Within TASK, V_N near the Si3N4/GaN interface on the polar faces of GaN (2.2 Å into amorphous Si3N4 from interface 2 (N face, (000-1), of GaN), site bonded to 3 Si) (remark: one site in one model; not converged with the cell's size; the same calculation in HSE06 missed its lab check) is found to have a U_eff (q = 0) of 0.63 eV.
Within one-shot HSE06 on r2SCAN+rVV10 orbitals and geometries, a polar o-phase (Pca21) HfO2 (100) film with 6 layers of metal ions and vacuum on both sides (polar axis c, unpassivated 1×2 cell, 1 Ce replacing Hf in a 51 Å² cell, dopants at mid-thickness) (remark: not checked against measurements; the k-mesh can miss a band edge) is found to have an ionisation potential referenced to the higher of the two faces' vacuum levels of 8.45 eV, an IE (lower-E_vac face) of 8.34 eV, an electron affinity of the surface with the higher vacuum level of 3.83 eV, a lower-vacuum-level-side electron affinity of 3.72 eV and a computed electronic band gap (counting any surface states) of 4.62 eV.
the gas-phase abstraction Co(EtCp)2 + OH → Co(cyclo[C(CHCH3)CHCHCHCH])(EtCp) + H2O was studied in PBE0-D3(BJ)//ωB97X-D3(BJ) (remark: the same calculation in ωB97M-V missed its lab check on activation energies), where its Δ‡H at 298 K (triplet PES, referenced to separated reactants) equals -50.4 kJ/mol.
An O atom (neighbours Ga at 1.83 Å (which has 4 O), In at 2.11 Å (5 O), In at 2.13 Å (4 O); 2.59 Å from the defect) at an O vacancy holding one H (charge +1; as H on metal; the missing O was bonded to 3 In; nearest metals In at 2.0 Å, In at 2.1 Å, In at 2.4 Å, Ga at 3.1 Å and Zn at 3.3 Å) in amorphous 2:3:1 indium-gallium-zinc oxide was studied in LAK ΔSCF on r2SCAN geometries (remark: not checked against measurements; a learned potential made the glass; without the cell's charged background, about 0.2 eV higher per unit of positive charge), where its ΔE_B(O 1s) with respect to the pristine-film O average equals -0.01 eV.
Within r2SCAN, an O vacancy adjacent to a Si vacancy in alpha-quartz SiO2 (lowest formation energy configuration for each q) (remark: depends on the cell's size; not checked against measurements) is found to have a (-1/-2) defect level above the top of the valence band of 3.17 eV, a pressure coefficient of the energy separation from the VBM up to the (-1/-2) level of -302 meV/GPa and a shift per unit pressure of the (-1/-2) trap depth measured from the conduction band edge, E_C − E_T of 395 meV/GPa.
Within RPBE-D3//r2SCAN+rVV10, WF6 adsorbed on 4H-SiC(000-1) with monolayer H termination of the top C atoms (molecularly adsorbed at 1.02 per nm²) (remark: not checked against measurements; the gap nearly closes, so it's sensitive to the cell and method) is found to have an E_ads (negative for stable adsorption) of -0.52 eV.
Within r2SCAN+rVV10, the reaction Si-CH3 + HBr → Si-Br + CH4 of one molecule with one Si-CH3 bond in porous OSG (SiCOH) network of composition Si27C18O45H54 with three Si atoms for every two methyl groups (post-reaction structure, single representative site, starting from Si-C length 1.84 Å, attacked Si coordination 3 O + 1 C, leaving C coordination 3 H + 1 Si, angles at C of 110, 110 and 112 deg to the bond) (remark: the glass is a bond-switching model) is found to have a Bader atomic charge Q of the attacked silicon centre of 3.16 e and a Bader charge on the Br atom of the molecule of -0.72 e.
Within PBEsol on HSE06 geometries, a substitutional Au atom adjacent to a substitutional Se atom in diamond cubic Si in Fd-3m (charge 0, spin 1/2, about Cs symmetry, nucleus: Si with 4 Si at 2.32 to 2.36 Å, 3.84 Å from the atom with the most spin, mean of 2 alike) (remark: not a gapped ground state in this method; sensitive to the k-mesh; the isotropic part lacks core polarization) is found to have a ²⁹Si isotropic hf coupling (A_xx + A_yy + A_zz)/3 of -18.2 MHz and a ²⁹Si anisotropic hyperfine parameter b (with A∥ = a + 2b) of -2.11 MHz.
A free-standing 1.28 nm thick (100) film of NiSi in Pnma (20 atomic layers, both faces Si-terminated and cut 0.87 Å above the next Ni layer, with 5.4 F atoms/nm² adsorbed in an ordered layer on the top face) was studied in PBEsol on rescaled r2SCAN geometries, where its Fermi-level DOS normalized per conductor atom equals 0.483 states/(eV atom).
The reaction O-TiCl3* + H2O → O-TiCl2(OH)* + HCl (co-reactant's ligand exchange; following O-H* + TiCl4 → O-TiCl3* + HCl; the grafted Ti is bonded to one O and two OH of the surface) on hydroxylated α-Al2O3(0001), with 15.3 bridging OH per nm² (calculated in a cell of 1.37 square nanometers) was studied in transition-state theory on RPBE//r2SCAN+rVV10 (remark: r2SCAN+rVV10 missed its lab check on barriers), where its log10 of the rate constant (s⁻¹) for reaction from the adsorbed state at 300 °C equals 4.4 and its log10 of the rate constant (s⁻¹) for reaction from the adsorbed state at 400 °C equals 5.5.
Within binary-encounter-Bethe (BEB) theory on G0W0 levels//ωB97X-D3(BJ), gaseous RhMe(CO) (name: carbonyl(methyl)rhodium) (remark: not checked against measurements) is found to have an electron-impact TICS at 50 eV of 13.3 Å², an electron-impact TICS at 70 eV of 14.0 Å², an electron-impact TICS at 100 eV of 13.7 Å², an electron-impact TICS at 200 eV of 11.2 Å², an electron-impact TICS at 500 eV of 6.73 Å² and an electron-impact TICS at 1000 eV of 4.12 Å².
Within r2SCAN on HSE06 geometries, Pd substituting for Ga in ZB GaAs (charge -1, spin 1, about C3v symmetry, nucleus: As with 4 Ga at 2.44 to 2.45 Å, 6.25 Å from the atom with the most spin, mean of 3 alike) (remark: the ground state is unsure; sensitive to the k-mesh) is found to have a spin density integrated over the atom's Voronoi cell of 0.014 electrons.
A self-supporting film (orientation (01-11), thickness 0.47 nm) of Ta2N in P-3m1 (atomic layers: 6, termination: Ta on N (both surfaces), as-cut outer layer spacing: 0.18 Å) was studied in RPBE on rescaled r2SCAN geometries (remark: not checked against measurements), where its E − E_bulk per atom at 0 K equals 0.608 eV/atom and its excess energy normalized by the nominal surface area at 0 K equals 1.68 J m⁻².
interstitial H near the interface of Al2O3 on In-terminated InP(001) (6.1 Å into the InP from interface 2, the lower cation-terminated (001) face of InP against Al2O3, bonded to 1 P at charge +1, bonded to 1 In at charge -1) was studied in HSE06 (remark: one site in one model; this method missed its lab check), where its Fermi contact coupling of 115In at the atom carrying the most spin, charge state 0 equals 3833.4 MHz.
an H atom in an interstitial position near the boundary between orthorhombic HfO2(100) and amorphous SiO2 (6.4 Å into the amorphous SiO2 from interface 1, bonded to 1 O at charge +1, bonded to 1 Si at charge -1, Fermi level at the VBM of orthorhombic HfO2, against H2 molecules) was studied in HSE06 (remark: one site in one model; not checked against measurements), where its ΔE_f, charge state +1 equals -2.43 eV.
Within r2SCAN+rVV10, an O3≡Si• dangling bond near the SiO2/Si0.5Ge0.5(001) interface, with the Si0.5Ge0.5 pseudomorphically strained to Si (3.6 Å into the amorphous SiO2 from interface 2, total charge 0, reaction: Si-H + NH3 → Si-NH2 + H2) (remark: one path at one site in one model; the reactants have a lower arrangement; not checked against measurements) is found to have a forward barrier height of 1.38 eV.